Calculated properties

aluminum niobate (AlNbO4) in C2/c, #15
functional: PBEsol
average nearest-neighbor distance at the 8-coordinate Al site: 2.206 Å